ordered Cd0.2Zn0.8S (space group #160) (-1.2% equibiaxial strain in (10-10)) was studied in GGA-PBE, where its conduction-band effective mass equals 0.17 m₀.

Within LDA, CdGeO2 (space group #62) is found to have a conduction-band effective mass of 0.76 m₀.

Within PBE+D3(BJ), CdSSe4 (space group Pmn21) (+1.6% uniaxial strain along [100]) is found to have a conduction-band effective mass of 0.95 m₀.

ordered LiTa0.5Nb0.5O3 (space group #83) (5 GPa) was studied in GGA-PBE, where its conduction-band effective mass equals 0.46 m₀.

ordered Sn0.5Si0.125Ge0.375N (space group #1) was studied in GGA-PBE, where its conduction-band effective mass equals 0.51 m₀.

Within GGA-PBE, Zr11VO24 (space group #25) (+1% equibiaxial strain in (001)) (remark: doubtful: the gap is so narrow that the bands may be inverted) is found to have a conduction-band effective mass of 2.83 m₀.

Within r²SCAN, ordered W0.75Mo0.25O3 (space group #123) (remark: doubtful) is found to have a conduction-band effective mass of 0.25 m₀.

AlBN2 (space group #160) was studied in GGA-PBE, where its conduction-band effective mass equals 0.43 m₀.